DFT results

We ran DFT-r2SCAN on an O atom (bonded to 3 Ga; 3.00 Å from the defect) at an O vacancy (charge +2; the missing O was bonded to 3 Ga; nearest metals Ga at 2.0 Å, Ga at 2.1 Å, Ga at 2.7 Å, Ga at 2.7 Å and Zn at 3.2 Å) in amorphous Ga-Zn mixed oxide with a molar Ga-to-Zn ratio of 5:1 (remark: not checked against measurements; a learned potential made the glass; without the cell's charged background, about 0.2 eV higher per unit of positive charge; with the core hole its sign may differ) and found that its ΔE$_B$(O 1s, initial state) with respect to the pristine-film O average is 0.57 eV and its change in the atom's initial-state O 1s binding energy on introducing the defect is 0.13 eV. We ran DFT-r2SCAN on an O atom (bonded to 1 In, 1 Ga and 1 Zn; 3.58 Å from the defect) (the lower in shift of 2 such) at an O vacancy (charge +2; the missing O was bonded to 2 Ga and 1 Zn; nearest metals Zn at 2.0 Å, Ga at 2.3 Å, Ga at 2.6 Å, In at 3.0 Å and Ga at 3.7 Å) in amorphous mixed oxide of indium, gallium and zinc in the atomic proportions 1:4:1 (remark: not checked against measurements; a learned potential made the glass; includes a lasting rearrangement of the glass; without the cell's charged background, about 0.2 eV higher per unit of positive charge; with the core hole its sign may differ) and found that its ΔE$_B$(O 1s, initial state) with respect to the pristine-film O average is -0.36 eV and its change in the atom's initial-state O 1s binding energy on introducing the defect is -0.04 eV. We ran DFT-r2SCAN on an O atom (bonded to 3 Ga; 3.08 Å from the defect) (the higher in shift of 2 such) at interstitial H (charge -1; as a hydroxyl; nearest metals Ga at 2.4 Å, Ga at 2.6 Å, Ga at 2.6 Å, Ga at 2.7 Å and Ga at 2.8 Å) in amorphous Ga$_2$O$_3$ (remark: not checked against measurements; a learned potential made the glass; metals trap two of the electrons; includes a lasting rearrangement of the glass; without the cell's charged background, about 0.2 eV higher per unit of positive charge; with the core hole its sign may differ) and found that its ΔE$_B$(O 1s, initial state) with respect to the pristine-film O average is 0.12 eV and its change in the atom's initial-state O 1s binding energy on introducing the defect is 0.32 eV. We ran DFT-r2SCAN on an O atom (bonded to 2 Ga and 1 Zn; 3.21 Å from the defect) at interstitial H (charge -1; as H on metal; nearest metals Ga at 1.7 Å, Zn at 1.8 Å, Zn at 2.3 Å, Ga at 2.4 Å and Ga at 3.5 Å) in amorphous mixed oxide of indium, gallium and zinc in the atomic proportions 1:1:2 (remark: not checked against measurements; a learned potential made the glass; usually not the lowest form at this charge; without the cell's charged background, about 0.2 eV higher per unit of positive charge; with the core hole its sign may differ) and found that its ΔE$_B$(O 1s, initial state) with respect to the pristine-film O average is -0.04 eV and its change in the atom's initial-state O 1s binding energy on introducing the defect is 0.13 eV.